Computed values

Within G0W0@ωB97X-D3(BJ)//ωB97X-D3(BJ), gaseous HfCl4(NMe3) (name: tetrachloro(trimethylamine)hafnium) (remark: not checked against measurements) is found to have an IE of occupied level 1, numbered from the top with degenerate levels merged of 11.0 eV, an IE of occupied level 2, numbered from the top with degenerate levels merged of 11.1 eV, an IE of occupied level 3, numbered from the top with degenerate levels merged of 11.6 eV, an IE of occupied level 4, numbered from the top with degenerate levels merged of 12.0 eV, an IE of occupied level 5, numbered from the top with degenerate levels merged of 12.1 eV and an IE of occupied level 6, numbered from the top with degenerate levels merged of 12.4 eV. The recoil ejection of Cl from the surface of chlorine-modified silicon (100) (starting surface: clean, p(2×2) asymmetric dimers, amount added: 10.2 atoms/nm²) (outermost Cl atom with 1 Cl-Si bond to the surface, recoil along the outward surface normal, 1.18 nm² cell, 0 K) was studied in RPBE on r²SCAN geometries (remark: the same calculation in r2SCAN missed its lab check on differences between elements' cohesive energies), where its neutral Cl removal energy at frozen geometry equals 3.96 eV. the reaction Ti(CH3CH(CH3)O)4* → Ti(CH3CH(CH2)O)(CH3CH(CH3)O)3* + H* on Si/Ti-terminated C54-TiSi2(131) (axes a < b < c) was studied in RPBE//rev-vdW-DF2, where its Ea from the adsorbed reactant equals 1.80 eV and its ETS relative to the gas-phase reactant equals 0.75 eV. Within DD-PBE0 on HSE06 geometries, the Vac_As–Zn_Ga center in GaAs (gallium(III) arsenide) (charge -1, spin 1/2, about Cs symmetry, nucleus: Zn with 3 As at 2.39 to 2.40 Å, part of the defect, 4.12 Å from the atom with the most spin) (remark: this charge is never the stable one) is found to have a CQ(⁶⁷Zn) of 52.7 MHz and a Voronoi spin population of the atom of 0.005 electrons. Within r²SCAN+rVV10, polar orthorhombic (Pca21) HfO2 with La on 6.25% of the cation sites and compensating vacancies on 1.56% of the O sites ((111) film at +3% biaxial strain, one quasi-random Hf30La2O63 cell, uniform polarization reversal with oxygen crossing the cation planes, through Pbcm) is found to have a transition-state cell volume normalised by the number of cation sites of 34.34 Å³ and a calculated bandgap (at the transition state) of 4.06 eV. Within HSE06 on r²SCAN geometries, an amorphous mixed oxide of indium, gallium and zinc in the atomic proportions 4:1:1 (pristine) (remark: such values missed their lab check; a learned potential made the glass) is found to have a ¹⁷O C_Q magnitude averaged over sites and over 7 quenched models of 3.43 MHz, a site-averaged absolute NQCC (C_Q) of O-17, minimum among 7 quenched structures of 3.12 MHz, a largest site-averaged ¹⁷O C_Q magnitude among 7 quenched models of 3.76 MHz, a 1σ scatter of the mean absolute C_Q = e²qQ/h of ¹⁷O over 7 quenched samples of 0.20 MHz, an average absolute ⁶⁷Zn quadrupole coupling constant C_Q over 7 quenched models of 22.8 MHz and a lowest average absolute ⁶⁷Zn quadrupole coupling constant C_Q of 7 quenched models of 17.7 MHz. Within transition-state theory on rev-vdW-DF2 with r²SCAN+rVV10's prefactor, a single Sn adatom on bare TiC(100) (remark: the same calculation in r2SCAN+rVV10 missed its lab check on barriers; only a scale, as the barrier is under 3 kT) is found to have a Γ_hop per path in the easiest direction at 25 °C of 1.2e+11 s⁻¹, a Γ_hop per path in the easiest direction at 100 °C of 2.1e+11 s⁻¹, a Γ_hop per path in the easiest direction at 250 °C of 3.8e+11 s⁻¹ and a Γ_hop per path in the easiest direction at 400 °C of 5.4e+11 s⁻¹. The reaction AsH2C(CH3)3(g) → AsHC(CH3)3* + H* (dissociative adsorption; AsHC(CH3)3 goes to the In atom and H to the As atom) at a threefold atom at the trench's edge and the dimer atom that it bears (bare In and bare As) on clean InAs(001)-β2(2×4) (2.96 nm² cell) was studied in transition-state theory on HSE06-D3(BJ)//r²SCAN+rVV10 (remark: r2SCAN+rVV10 missed its lab check on barriers), where its log10 of the surface reaction rate constant in s⁻¹, starting from the adsorbed state, at 400 °C equals 4.5, its log10 of the surface reaction rate constant in s⁻¹, starting from the adsorbed state, at 550 °C equals 6.1 and its log10 of the surface reaction rate constant in s⁻¹, starting from the adsorbed state, at 700 °C equals 7.1. a hexagonal wurtzite Ga0.67Sc0.33N(0001) slab between the Al-terminated (001) surfaces of two RhAl electrodes shorted together (t = 8 cation planes, ordered alloy with the scarcer cation in zigzag chains, RhAl (CsCl structure) with in-plane lattice set to the film's, abrupt interfaces, single ferroelectric domain, plane index counted from the interface P is directed away from) was studied in r²SCAN+rVV10 (remark: not checked against measurements), where its electronic density of states D(EF) in cation layer 7 equals 0.0076 per eV per cation and its electronic density of states D(EF) in cation layer 8 equals 0.061 per eV per cation. Co_Al in AlN (aluminium nitride) (charge -1, spin 3/2, about C3v symmetry, nucleus: N with 3 Al at 1.84 to 1.86 Å and 1 Co at 2.02 Å, 2.02 Å from the atom with the most spin, mean of 3 alike) was studied in r²SCAN on HSE06 geometries, where its ¹⁴N nuclear quadrupole coupling constant equals 0.36 MHz and its Voronoi spin population of the atom equals 0.082 electrons. The etch step (*Ge)2(*GeH)Ge(OH) + H2O(g) + H2O(g) → (*Ge)(*GeH)Ge(OH)2 + *GeH + H2O(g) (H2O breaking the Ge-Ge back bond, with a second H2O as the proton's relay) on Ge(100)-(2×1), with one H on each dimer atom (1.28 nm² cell) was studied in transition-state theory on HSE06-D3(BJ)//r²SCAN+rVV10 (remark: r2SCAN+rVV10 missed its lab check on barriers), where its log10 k (k in s⁻¹, reaction from the adsorbed state, 25 °C) equals -20.8, its log10 k (k in s⁻¹, reaction from the adsorbed state, 250 °C) equals -7.0 and its log10 k (k in s⁻¹, reaction from the adsorbed state, 600 °C) equals 0.4. complex of one oxygen vacancy and 2 fluorine atoms near the m-HfO2(001)/a-SiO2 interface (z = 2.5 Å into m-HfO2, with z = 0 at interface 1) was studied in HSE (remark: one site in one model; not checked against measurements), where its E_bind(2 F) referenced to free atoms, positive for binding, q = +2 for both initial and final states equals 5.92 eV, its E_bind(2 F) referenced to free atoms, positive for binding, q = +1 for both initial and final states equals 8.60 eV, its E_bind(2 F) referenced to free atoms, positive for binding, q = 0 for both initial and final states equals 11.01 eV, its binding energy (positive if bound) relative to 2 free F atoms (Fermi level at the VBM of monoclinic HfO2) equals 5.92 eV, its binding energy (positive if bound) relative to 2 free F atoms (Fermi level at mid-gap of monoclinic HfO2) equals 9.64 eV and its binding energy (positive if bound) relative to 2 free F atoms (Fermi level at the CBM of monoclinic HfO2) equals 10.23 eV. The band of the rock of CH3 bonded to Si (mixed with the antisymmetric Si-C stretch of CH3 bonded to Si; the 2nd highest in wavenumber of 3 such; 2 modes per cell) at the reacting site before the step O-SiMe3* + AlCl3 → O-AlCl2* + SiMe3Cl (earlier: SiMe3(NMe2) binds at O-H and loses NMe2 as HNMe2) on α-cristobalite SiO2(101) with 4.9 single silanols per nm² (1.6 nm² cell) was studied in GGA-PBEsol (remark: not checked against measurements), where its infrared band strength per cell for out-of-plane polarisation equals 0.4 km/mol. A surface Ir atom (bonded to 9 Ir, and to Si of the adsorbate; 0.1 Å above the adsorbate-free surface's top heavy atom) beside intact adsorbed SiH3 on clean Ir(111) surface (θ = 0.98 nm⁻²) was studied in PBEsol ΔSCF on r²SCAN+rVV10 geometries (remark: its lab check passed, but had no case like this; at best metastable, as a reacted form is lower), where its Ir 4f7/2 binding energy (referenced to the Fermi level, calibrated to one measured line) equals 60.40 eV and its iridium 4f7/2 core-electron binding energy shift (ΔCEBE) from the same level in the substrate equals -0.41 eV. Co(CO)3(NO)_ad on the CoSi(100) facet terminated by both Co and Si and already bearing H adatoms at an areal density of 12.8 nm⁻² (A = 1.17 nm²) was studied in RPBE//rev-vdW-DF2 (remark: the same calculation in rev-vdW-DF2 missed its lab check on clean surfaces; the layer rearranges into a higher form than its reference, and a lower one may exist; an adsorbed state may be short-lived; it may split as it lands; a pose with a barely broken bond is lower), where its coverage-induced change in adsorption energy from the clean surface (positive if weaker) equals 1.64 eV. Within r²SCAN, an In atom (bonded to 5 O; to 6 O without the defect; 2.72 Å from the defect) at interstitial H (charge -1; as H on metal; nearest metals In at 1.8 Å, Ga at 1.9 Å, Ga at 2.6 Å, In at 2.7 Å and Ga at 3.2 Å) in amorphous oxide of In and Ga in the atomic ratio 1:2 (remark: not checked against measurements; a learned potential made the glass; usually not the lowest form at this charge; without the cell's charged background, about 0.2 eV higher per unit of positive charge; with the core hole its sign may differ) is found to have an In 1s binding energy shift in the initial-state approximation, relative to the In mean in the pristine film of 0.07 eV and an In 1s binding energy shift without final-state effects, relative to the same atom in the absence of the defect of 0.14 eV. Within r²SCAN+rVV10//rev-vdW-DF2, the reaction Al(CH3)* → Al* + CH3* on Al/Rh-terminated RhAl(110) precovered with 15.8 Al per nm² (1.01 nm² cell) (remark: this method puts whole depositions too far uphill; the surface itself rearranges) is found to have a reaction energy with each species adsorbed separately of 0.45 eV. Within PBEsol ΔSCF on r²SCAN geometries, a W atom (bonded to 1 F at 2.20 Å and 7 W at 2.60 to 3.28 Å; bonded to the added F; in the electrode's outer plane that the polarization points towards) at F on O's site (2.1 Å into the orthorhombic Hf0.5Zr0.5O2 from the electrode's outer plane that the polarization points towards) in a stack of metal–insulator–metal stack of o-Hf0.5Zr0.5O2 with W(001) as both electrodes (remark: atoms' shifts narrowly missed their lab check; one small model of the interface) is found to have a defect-induced shift in the W 4f binding energy of the same atom of -0.10 eV, an initial-state contribution to the W 4f core-level shift relative to the same atom without the defect of -0.09 eV and a core-hole screening contribution to the W 4f shift with respect to the same atom in the absence of the defect of -0.01 eV. An interstitial vanadium atom in C (carbon) (Fd-3m) (in the lowest-energy configuration along its migration path) was studied in HSE (remark: the same calculation in r2SCAN missed its lab check), where its lowest diagonal component of the elastic dipole tensor in its principal axes, for charge state +1 and a Fermi level at the valence band edge (positive if it swells the crystal) equals 21.3 eV, its intermediate principal double-force moment of the defect (elastic dipole, positive = expansive), charge +1, Fermi level at the top of the valence band equals 21.3 eV and its largest elastic dipole eigenvalue at charge +1, Fermi energy at the valence-band maximum (positive if the lattice expands) equals 115.2 eV. a near-interface Ge dangling bond (three O neighbours) with an extra H, GeO2 on Ge(111) (depth in a-GeO2 = 5.9 Å, relative to interface 2) was studied in HISS (remark: one site in one model; its depth differs with its charge; a lower structure may be missing; not checked against measurements), where its dissociation energy to release a free H atom with the Fermi level at the VBM of Ge (positive if bound) equals 3.29 eV and its binding energy relative to an isolated H atom with the Fermi level at Ge midgap (positive = bound) equals 3.75 eV. Within r²SCAN, a Zn atom (bonded to 4 O; 3.03 Å from the defect) at interstitial H (charge -1; as a hydroxyl; nearest metals Ga at 2.3 Å, Zn at 2.4 Å, Zn at 2.6 Å, Zn at 2.7 Å and Zn at 3.0 Å) in amorphous oxide of Ga and Zn in the atomic ratio 1:2 (remark: such values missed their lab check; a learned potential made the glass; metals trap two of the electrons, and in HSE06 such forms are almost never as stable as charge +1; includes a lasting rearrangement of the glass) is found to have a ⁶⁷Zn C_Q of -15.7 MHz and a quadrupolar asymmetry parameter ηQ of 0.52. the aqueous cleavage of the Ge-F bond of [GeF4-F]⁻ by water (helped by HF) (3 further explicit waters, etchant at 1 mol/L, associative path) was studied in PBE0-D3(BJ)/SMD//B3LYP-D4 (remark: this method missed its lab check; the change with temperature is unreliable), where its log10 of the per-bond transition state theory rate in s⁻¹ at 80 °C in 1 M etchant equals 2.9. zinc-doped InSb (F-43m) with a dopant concentration of 4.5×10²⁰ atoms/cm³ (3.12% of the indium replaced) (neutral dopant repeated periodically, cell clamped at the dopant-free r2SCAN+rVV10 lattice, SO coupling ignored) was studied in LAK on r²SCAN geometries (remark: the same calculation in HSE06 missed its lab check), where its band-filling shift of the absorption edge for as many holes in the rigid bands of the dopant-free host equals 0.399 eV, its rigid-band optical mass of the undoped host at the same hole density equals 0.380 m0 and its unscreened intraband plasma energy ħω_p of the dopant-free host with the Fermi level rigidly shifted to the same hole density equals 1.28 eV. Ca on Ga's site next to Cd on Ga's site in wurtzite GaN (P63mc) (charge -1, spin 1/2, about Cs symmetry, nucleus: N with 2 Ga at 1.90 Å, 1 Cd at 2.18 Å and 1 Ca at 2.24 Å, with the most spin) was studied in HSE, where its a_iso(¹⁴N) equals 25.5 MHz, its dipolar hyperfine coupling T of ¹⁴N (A∥ = A_iso + 2T) equals 35.2 MHz, its ¹⁴N nuclear quadrupole coupling constant equals 4.48 MHz, its electric field gradient asymmetry parameter equals 0.40, its Voronoi spin population of the atom equals 0.753 electrons and its Ns↑ − Ns↓ in the atom's PAW sphere equals 0.019 electrons. Within r²SCAN+rVV10, HfO2:Gd (Pca2₁, 6.25% cation-site substitution, 1.56% of O sites vacant for charge balance) (lattice-matched to the polar phase's (001) plane under +1% biaxial strain, own minimum-energy orientation, cation disorder from a single Hf30Gd2O63 SQS) is found to have an average effective coordination number of Gd of 6.4, a mean interatomic distance from Gd to its bonded neighbors of 2.295 Å, an average effective coordination number of Hf of 6.6, a mean interatomic distance from Hf to its bonded neighbors of 2.132 Å, an average effective coordination number of O of 3.4 and a mean interatomic distance from O to its bonded neighbors of 2.137 Å. NaCl-type GaN with 12.5% Li and 25% Hf substitution on the cation sublattice (fully relaxed, single Ga30Hf12Li6N48 SQS) was studied in GGA-PBEsol (remark: not checked against measurements), where its a-axis length equals 4.373 Å. The reaction Zr(NMe2)2* + F* + HNMe2(g) → Zr(NMe2)3* + HF(g) at a top Zr atom (originally bonded to 6 F; already out on the surface, 6.4 Å from its lattice site) on ZrO2(-111) (monoclinic, fluorinated surface, 18.0 F/nm²) (reconstructed surface, 1.33 nm² cell) was studied in HSE06-D3(BJ)//r²SCAN+rVV10 (remark: not checked against measurements; includes a rearrangement of the surface; the last uptake includes an O atom's return to its site; the surface has many rebuilt forms, and lower ones may exist; the surface is metastable, as it has a lower form), where its ligand uptake energy (negative = exothermic) equals 1.30 eV. Si on La's site next to a vacancy of O in hexagonal La2O3 (P-3m1) (charge +2, at a 6-fold site of O, C1 but nearly Cs symmetry, local vibrational mode: the 2nd highest of 4, mainly a stretch of O-Si) was studied in r²SCAN (remark: its lab check passed, but had no case like this), where its harmonic vibrational frequency equals 851 cm-1, its ω_harm (defect ²⁸Si → ³⁰Si) equals 838 cm-1 and its harmonic frequency ω with an O atom 1.65 Å away from the defect's Si labeled as ¹⁸O instead of ¹⁶O equals 838 cm-1. An O atom (of a hydroxyl; neighbours Zn at 2.03 Å (which has 4 O), In at 2.22 Å (5 O), Ga at 2.27 Å (5 O); H at 0.975 Å; 0.98 Å from the defect) at interstitial H (charge +1; as a hydroxyl; nearest metals Zn at 2.2 Å, Zn at 2.4 Å, In at 2.6 Å, Zn at 2.6 Å and Ga at 2.9 Å) in amorphous In-Ga-Zn oxide (In:Ga:Zn = 1:3:2) was studied in r²SCAN (remark: not checked against measurements; a learned potential made the glass; without the cell's charged background, about 0.2 eV higher per unit of positive charge; with the core hole its sign may differ), where its O 1s binding energy shift in the initial-state approximation, relative to the O mean in the pristine film equals 0.62 eV and its O 1s binding energy shift without final-state effects, relative to the same atom in the absence of the defect equals 0.65 eV. the gas-phase dissociative electron attachment e⁻ + Y(NH2)(OEt)2 → Y(NH2)(OEt)⁻ + OEt was studied in B2GP-PLYP-D3(BJ)//ωB97X-D3(BJ) (remark: not checked against measurements; a structure keeps a stray imaginary mode), where its thermochemical reaction threshold ΔE(0 K) equals 4.07 eV. the gas-phase reaction Hf(CH3O)3Cp + Si(OH)(NH2)3 → Hf(OSi(NH2)3)(CH3O)3 + CpH (second reactant: a molecular model of a silanol on nitride; surface modeled: silicon nitride) was studied in ωB97M-V//ωB97X-D3(BJ) (remark: not checked against measurements; the new group bends back onto the metal, which a surface may not allow), where its reaction Gibbs free energy (T = 100 °C, p = 1 bar) equals -17.9 kJ/mol, its reaction Gibbs free energy (T = 200 °C, p = 1 bar) equals -16.2 kJ/mol, its reaction Gibbs free energy (T = 300 °C, p = 1 bar) equals -14.3 kJ/mol and its reaction Gibbs free energy (T = 400 °C, p = 1 bar) equals -12.2 kJ/mol. An O atom (bonded to 1 In and 2 Ga; 3.61 Å from the defect) at interstitial H (charge -1; as a hydroxyl; nearest metals Ga at 2.3 Å, Ga at 2.6 Å, In at 2.6 Å, Ga at 2.6 Å and In at 2.7 Å) in amorphous In-Ga oxide (In:Ga = 1:1) was studied in r²SCAN (remark: such values missed their lab check; a learned potential made the glass; metals trap two of the electrons, and in HSE06 such forms are almost never as stable as charge +1; includes a lasting rearrangement of the glass), where its ¹⁷O quadrupolar coupling constant C_Q equals 4.25 MHz and its quadrupolar asymmetry parameter ηQ equals 0.41.